Formula; Symmetry; System; Functional; Remark; Result; expt.
sillimanite (Al2SiO5); Pnma; -; a fit to the RPA's screening (on r2SCAN's bands); -; screening parameter μ 1.43 Å⁻¹; -
AlCuDy; P-62m; -; r2SCAN; -; average volume per atom 19 Å³/atom; -
Y2RhAg; Fm-3m; (110) surface; PBEsol; -; vacuum work function 3.4 eV; -
Ta2ZnCuCaN5(100); Cc; -; r2SCAN; -; surface energy per unit area 0.9 J/m²; -
ordered Ga0.25Al0.75As; P-43m; -; HSE06; -; computed lowest direct bandgap 2.08 eV; Ga0.25Al0.75As (alloy, F-43m): smallest direct gap = 2.42 eV (300 K, Schottky barrier photoresponse)
Th2YH6; Immm; -; PBEsol; -; magnetic moment per atom 0.0 μ_B/atom; -
SiTe; R3m; -; r2SCAN; -; computed E_g 0.0 eV; SiTe (amorphous): optical gap = 1.24 eV (mobility edge to mobility edge transition, pump-probe reflectivity)
LiBAs; P-3m1; -; r2SCAN; -; formation energy from the elements -0.1 eV atom⁻¹; -
SrTl4Te3(001); I4/mcm; -; r2SCAN; -; ionization energy 4.6 eV; -
Rb2BaGeTe4; I-42m; -; r2SCAN+rVV10; -; average volume per atom 38 Å³/atom; -
Ti6ScMgN8; Fm-3m; -; r2SCAN; -; color coordinate difference a* − b* 22; -
ordered Sn0.5Ge0.25Si0.25(101); I-42d; -; r2SCAN; -; surface energy per unit area 0.9 J/m²; -
B6C; C2/m; -; r2SCAN; -; "shear modulus of elasticity 170 GPa; elastic modulus (E) 405 GPa"; -
GaTmF6; Fm-3m; -; r2SCAN; 4f moments left out; magnetic moment per atom 0.0 μ_B/atom; -
Fe2Ca11N10; Cm; -; r2SCAN; -; "crystal density 2.87 g/cc; E_hull (compound itself excluded from the hull) 39 meV/atom; crystal binding energy relative to isolated atoms 4.38 eV atom⁻¹"; -
Pb3TmPr4Ge; Cmc21; -; r2SCAN; -; "crystal density 8.51 g/cc; N(E_F) 0.442 per eV per atom"; -
TaAu2CuTe4(100); P-42c; -; r2SCAN; -; surface energy per unit area 0.3 J/m²; -
Tl3KTe2SeS; P21; temperature: 300, bands: hse06, carriers: electrons, doping: 19; r2SCAN's bands fitted to HSE06's (with spin-orbit coupling); -; E_CBM − E_VBM of the bands used (HSE06+SOC) 1.01 eV; -
ZnYAsO; R-3m; -; r2SCAN+rVV10; -; "crystal density 5.92 g/cc; E_hull (compound itself excluded from the hull) 14 meV/atom; crystal binding energy relative to isolated atoms 5.04 eV atom⁻¹"; -
Bi4Au3La3; I-43d; -; r2SCAN+rVV10; -; "crystal density 11.10 g/cc; E_hull (compound itself excluded from the hull) -78 meV/atom; crystal binding energy relative to isolated atoms 4.38 eV atom⁻¹"; -
In2AgNaSe4; R-3m; temperature: 600, bands: hse06, carriers: holes, doping: 19; strained cells' stresses (r2SCAN+rVV10); -; longitudinal elastic constant supplied to AMSET 92 GPa; -
Au3Sn2Si3P6; I-43m; -; HSE06; -; computed lowest direct bandgap 0.29 eV; -
ReVFeSr3O9; P3m1; -; r2SCAN; -; "second-highest principal plasma energy divided by the highest 0.12; total solar absorptance of a smooth, flat surface 65 %; luminous transmittance in daylight (200 nm film) 30 %; plasmonic figure of merit −ε′/ε″ at 555 nm 0.00; 555 nm reflectivity 7 %"; -
ordered Ge1.5Si0.5Te3; R-3; -; r2SCAN+rVV10; -; magnetic moment per atom 0.0 μ_B/atom; -
SrSe2; P63/mmc; -; HSE06; -; "smallest HSE06 direct gap between the first and second conduction bands near the band edge (up to 5 eV) 1.06 eV; limited density-of-states mass m_d for electrons with the HSE06 hybrid functional 0.75 mₑ"; -
Ga2LaN3; Cmc21; -; r2SCAN; -; formation energy from the elements -0.9 eV atom⁻¹; -
As2Te2S(0001); R-3m; -; r2SCAN+rVV10; -; surface energy per unit area 0.2 J/m²; -
Ta2FeO6; P42/mnm; -; a learned potential, harmonic, on a structure that the potential relaxed and DFT didn't; -; "lowest Γ-point optical phonon frequency from a machine-learned potential (negative if imaginary) 23 cm⁻¹; highest Γ-point phonon frequency without LO-TO splitting (machine-learning potential) 898 cm⁻¹; lowest phonon frequency at cell-doubling wavevectors from a machine-learning potential (negative if imaginary) 11 cm⁻¹; frequency of the most unstable phonon mode with a machine-learned interatomic potential (negative, or 0 if all modes are stable) 0 cm⁻¹; maximum phonon frequency (machine-learning potential) 900 cm⁻¹; first moment of the normalised phonon DOS from a machine-learned potential 362 cm⁻¹"; -
Nb6HfBaK3Rb3O21; P1; -; r2SCAN; -; low-frequency dielectric constant 40; -
SnPtSe4; P-3m1; -; HSE06+D3; -; "computed lowest direct bandgap 1.34 eV; crystal density 7.95 g/cc; E_hull (compound itself excluded from the hull) 28 meV/atom"; -
Sc2TiC3; P-3m1; spin-orbit: if heavy; isotropic Eliashberg theory in r2SCAN; -; r2SCAN superconducting transition temperature from isotropic Eliashberg theory including any spin-orbit correction 3.7 K; -
AlY2Ge2; P4/mbm; -; r2SCAN; -; average volume per atom 21 Å³/atom; -